Calculated properties

the aqueous reaction with reactants H₂O and Si(OH)(SiH₃)₃ and products Si(OH)₂(SiH₃)₂ and SiH₄ (1 M undissociated species in pure water, implicit solvent only) was studied in LC-ωPBE-D3(BJ)/SMD//B3LYP-D4 (remark: checked against only a few measurements), where its ΔrG(25 °C) equals -84.8 kJ/mol. the aqueous reaction SiF(SiH3)3 + H2O2 → HF + Si(OOH)(SiH3)3 (undissociated molecules at 1 mol/L in pure water, no explicit solvent) was studied in ωB97M-V/SMD//B3LYP-D4 (remark: checked against only a few measurements; the continuum hydrates HF too weakly), where its ΔrG(25 °C) equals 45.1 kJ/mol and its Eel(products) − Eel(reactants) equals 41.7 kJ/mol. the aqueous reaction between Si(CH₃)₃(OSi(OH)₃) and H₂O₂ yielding Si(CH₃)₃(OOH) plus Si(OH)₄ (1 M undissociated species in pure water, implicit solvent only) was studied in ωB97M-V/SMD//B3LYP-D4 (remark: checked against only a few measurements), where its ΔrG(25 °C) equals 18.1 kJ/mol and its Eel(products) − Eel(reactants) equals 25.0 kJ/mol. Within ωB97M-V/C-PCM//B3LYP-D4, the formation of In(OH)₂(OOH)(H₂O) and In(OH)₂(NH₂)(H₂O) from H₂O₂ and In(OH)₂(NHIn(OH)₂(H₂O))(H₂O) in aqueous solution (1 M undissociated species in pure water, implicit solvent only) (remark: checked against only a few measurements) is found to have a ΔrG(25 °C) of 13.7 kJ/mol. the aqueous reaction with reactants HF and SiF(OH)₂(NHSiH₃) and products SiH₃(NH₂) and SiF₂(OH)₂ (1 M undissociated species in pure water, implicit solvent only) was studied in DLPNO-CCSD(T)/CBS//B3LYP-D4 plus ωB97M-V/SMD solvation (remark: checked against only a few measurements; the continuum hydrates HF too weakly), where its ΔrG(25 °C) equals -65.1 kJ/mol. the aqueous reaction with reactants H₂O₂ and Ga(OH)₂(PH₂)(H₂O) and products H₂O and Ga(OH)₂(OPH₂)(H₂O) (1 M undissociated species in pure water, implicit solvent only) was studied in ωB97M-V/SMD//B3LYP-D4 (remark: checked against only a few measurements), where its ΔrG(25 °C) equals -337.3 kJ/mol and its Eel(products) − Eel(reactants) equals -351.3 kJ/mol. the conversion of Si(OH)₂(CH₃)(OSiH₃) and H₂SO₄ to Si(OH)₂(CH₃)(OS(O)₂(OH)) and SiH₃(OH) in aqueous medium (1 M undissociated species in pure water, implicit solvent only) was studied in r2SCAN-D4/SMD//B3LYP-D4 (remark: checked against only a few measurements), where its ΔrG(25 °C) equals 9.6 kJ/mol. Within LC-ωPBE-D3(BJ)/SMD//B3LYP-D4, the aqueous reaction H2O2 + Y(OH)2(OSi(OH)3)(H2O) → Y(OH)2(OOH)(H2O) + Si(OH)4 (undissociated molecules at 1 mol/L in pure water, no explicit solvent) (remark: checked against only a few measurements) is found to have a ΔrG(25 °C) of 14.7 kJ/mol. the aqueous reaction with reactants CH₃C(O)OOH and GeF₃(GeH₃) and products CH₃COOH and GeF₃(OGeH₃) (1 M undissociated species in pure water, implicit solvent only) was studied in ωB97M-V/SMD//B3LYP-D4 (remark: checked against only a few measurements), where its ΔrG(25 °C) equals -331.4 kJ/mol and its Eel(products) − Eel(reactants) equals -336.1 kJ/mol. Within LC-ωPBE-D3(BJ)/SMD//B3LYP-D4, the aqueous reaction with reactants Br₂ and Ga(OH)₂(PH₂)(H₂O) and products PH₂Br and GaBr(OH)₂(H₂O) (1 M undissociated species in pure water, implicit solvent only) (remark: checked against only a few measurements) is found to have a ΔrG(25 °C) of -206.8 kJ/mol. the aqueous reaction H3PO4 + Al(OH)2(SbH2)(H2O) → P(O)(OH)2(OAl(OH)2(H2O)) + SbH3 (undissociated molecules at 1 mol/L in pure water, no explicit solvent) was studied in PBE0-D3(BJ)/SMD//B3LYP-D4 (remark: checked against only a few measurements), where its ΔrG(25 °C) equals -113.1 kJ/mol. Within ωB97M-V/C-PCM//B3LYP-D4, the aqueous reaction with reactants SiF₂(GeH₃)₂ and H₂O₂ and products SiF₂(GeH₃)(OGeH₃) and H₂O (1 M undissociated species in pure water, implicit solvent only) (remark: checked against only a few measurements) is found to have a ΔrG(25 °C) of -474.6 kJ/mol.